Calculated properties

Q: What does r²SCAN ΔSCF on r²SCAN+rVV10 geometries give for a Cl atom (in Cl5W; bonded to W; Cl-W 2.34 Å) of reacted WCl6 (split into Cl5W (on Hf and O) and Cl (on Hf)) on amorphous HfO2 with 6.7 OH per nm² (coverage 0.84 per nm²) (remark: not checked against measurements; one small patch, and a learned potential made the glass; other products may be lower; less sure, as electrons probably drifted into a level that the hole pulls down)?
A: The Cl 2p3/2 BE shift (reference: Cl attached to W in WCl₆ vapor) is -2.36 eV and the core-hole screening part of the Cl 2p3/2 CLS relative to Cl bonded to W in an isolated WCl₆ molecule is -0.75 eV.